First-principles data

| Formula | Space group | Case | Functional | Remark | Result |
|---|---|---|---|---|---|
| reaction Rh(C$_2$H$_5$)(CO)$_2$* + H* → Rh(CO)$_2$* + C$_2$H$_6$* on the Rh(111) surface | - | - | r2SCAN+rVV10//rev-vdW-DF2 | the same calculation in rev-vdW-DF2 missed its lab check; the slab's lower magnetic state isn't used | E$_a$ relative to separately adsorbed reactants 1.38 eV |
| polar orthorhombic (Pca21) Hf$_{0.5}$Zr$_{0.5}$O$_2$ with Y on 6.25% of the cation sites and compensating vacancies on 1.56% of the O sites | - | (001) film with ε$_{xx}$ = ε$_{yy}$ = +3% in the film plane, one quasirandom Hf$_{15}$Zr$_{15}$Y$_2$O$_{63}$ supercell, monodomain, index 1 for the long axis, index 3 for the polarization direction relative to fluorite | DFT-PBEsol | not checked against measurements | second-order elastic constant C44 72 GPa; second-order elastic constant C55 41 GPa; second-order elastic constant C66 77 GPa |
| Ni | Fm-3m | adsorbed O* on the (111) facet, unreconstructed vicinal (557), step type: A (close-packed, square microfacet), terrace width: 12.0 Å, coverage: 1 O/7.3 Å of step | r2SCAN+rVV10 on rescaled PBEsol geometries | not checked against measurements; a single point with large forces left, so relaxing it would change the energy | energy gain on moving from the preferred terrace site to the preferred step site (positive if more stable at the step) 0.17 eV; shift in step-edge energy per unit length for terrace-to-step transfer of oxygen -23 meV/Å; log₁₀(θ$_{step}$/θ$_{terrace}$) for the most favorable step and terrace sites in the dilute Boltzmann limit at 25 °C 2.9; log₁₀(θ$_{step}$/θ$_{terrace}$) for the most favorable step and terrace sites in the dilute Boltzmann limit at 200 °C 1.8; log₁₀(θ$_{step}$/θ$_{terrace}$) for the most favorable step and terrace sites in the dilute Boltzmann limit at 400 °C 1.3 |
| the gas-phase dissociative electron attachment e⁻ + TaMeCl2 → TaMeCl + Cl⁻ | - | - | ωB97M-V//ωB97X-D3(BJ) | not checked against measurements; a ground state's spin is unsure | thermochemical threshold E$_{th}$(0 K) 1.57 eV |